Q: What does LDA give for RhLuH6 [R-3m]?
A: The hole effective mass (harmonic mean over directions) is 0.179 mₑ, the Voigt–Reuss–Hill shear modulus is 53.85 GPa, the aggregate Young's modulus Y (VRH) is 136.2 GPa, the C11 is 191.0 GPa and the C12 is 53.69 GPa.

Task: estimate the AM05 result for Ru2YAsSi [I4mm].
Answer: V/N 17 Å³/atom

Q: What does HSE06 give for Mo3V [Fm-3m]?
A: The E_f is -0.1 eV per atom.

Q: What does PBEsol give for Sc2GaBP4 [Pm]?
A: The calculated bandgap is 0.0 eV.

Task: estimate the r2SCAN result for LaYSbTe [R3m].
Answer: E_f -1.6 eV per atom

Q: What does r²SCAN+rVV10 give for RuTiSi [P-62m] (remark: doubtful: it includes the strain energy of another functional's geometry)?
A: The E_f is -0.9 eV per atom.

Task: estimate the r²SCAN+rVV10 result for SrIn2I4 [C2/m] (-2.4% biaxial strain in the (010) plane).
Answer: V/N 41 Å³/atom

Task: estimate the LAK result for Zn2SiTe4 [I-42m].
Answer: E_f -0.4 eV per atom

Q: What does HSE06 give for AlYLu2O6 [R-3] (at the lattice parameters of La2YAlO6)?
A: The calculated bandgap is 5.3 eV.

Task: estimate the r2SCAN result for VAlNaO4 [I-4].
Answer: lattice parameter a 5.169 Å, unit cell dimension c 7.563 Å, mass density 2.711 g/cm^3 and average distance from each atom to its closest neighbor 1.846 Å

Task: estimate the MACE-MPA-0 (machine-learned potential) result for NiRh2TiB [P4/mmm].
Answer: Voigt–Reuss–Hill shear modulus 71.56 GPa, aggregate Young's modulus Y (VRH) 193.2 GPa, C11 412.6 GPa, C12 137.5 GPa, C13 114.8 GPa and C33 372.3 GPa

Task: estimate the HSE06 result for ScCsS2 [R-3m].
Answer: calculated bandgap 2.6 eV

Q: What does r2SCAN give for CaMg2Hg2 [I4/mmm] (on the lattice of CaMg2Au2) (remark: without LO-TO splitting)?
A: The highest-frequency Γ mode without LO–TO splitting is 309 1/cm.

Q: What does rev-vdW-DF2 give for MgTe [R-3m] (+1% biaxial strain in the (0001) plane, other dimensions held)?
A: The lowest zone-center optical phonon frequency (negative if imaginary) is 59.27 1/cm.

Task: estimate the HSE06 result for SrSF6 [C2/m] (remark: without LO-TO splitting).
Answer: highest-frequency Γ mode without LO–TO splitting 594 1/cm

Task: estimate the r²SCAN+D3(BJ) result for LiNaKCsTe2 [Pmm2].
Answer: average ε_∞ 4.052 and n_∞ (orientational average) 2.013

Q: What does MACE-MPA-0 (machine-learned potential) give for GaPdLa [P-6m2]?
A: The Voigt–Reuss–Hill shear modulus is 14.55 GPa, the aggregate Young's modulus Y (VRH) is 40.67 GPa, the C11 is 96.12 GPa, the C12 is 81.29 GPa, the C13 is 50.67 GPa and the C33 is 68.61 GPa.

Task: estimate the r2SCAN result for HfNb2O7 [Pa-3] (at 6 GPa).
Answer: lattice parameter a 8.539 Å, mass density 5.081 g/cm^3, average distance from each atom to its closest neighbor 1.847 Å, shortest Hf–X distance (X in the first shell) 2.034 Å, distance from hafnium to the furthest atom in its first coordination sphere 2.034 Å and volumetric strain -19.91 %

Task: estimate the PBEsol result for YKF4 [P4/mmm].
Answer: Voigt–Reuss–Hill shear modulus 36.38 GPa, aggregate Young's modulus Y (VRH) 92.80 GPa, C11 145.4 GPa, C12 55.15 GPa and C13 32.47 GPa

Q: What does HSE06 give for GaMn3N [P4/mmm] (remark: not the ground state)?
A: The calculated bandgap is 0.0 eV.

Q: What does v2-sregTM give for Ge4S2SeTe [P4mm]?
A: The m_e* is 0.24 mₑ.

Task: estimate the HSE06 result for BiSb3STe5 [R3m] (remark: doubtful: it includes the strain energy of another functional's geometry).
Answer: E_f -0.1 eV per atom

Q: What does PBEsol give for rocksalt ZnO ([111] axis strained uniaxially by -1.5%)?
A: The lowest zone-center optical phonon frequency (negative if imaginary) is 238.4 1/cm, the average ε_∞ is 5.399, the n_∞ (orientational average) is 2.324 and the optical anisotropy Δn (n_e − n_o) is -0.011.
Experiment gives unstrained ZnO (hexagonal, P63mc) a size of the birefringence of 0.016 (at 589 nm). Experiment gives unstrained ZnO (wurtzite, P63mc) an electronic permittivity of 3.7 (298 K) and a refractive index of 2.029 (one of two listed values).

Task: estimate the r²SCAN+SOC result for L12 Ni3Pt [Pm-3m].
Answer: net magnetic moment μ 0.7 μB/atom
In experiments on Ni3Pt (Pm-3m), the saturation moment per atom is 0.38 μB (Cu3Au type (L1_2), ordered, annealed, ordered; extrapolated to 0 K).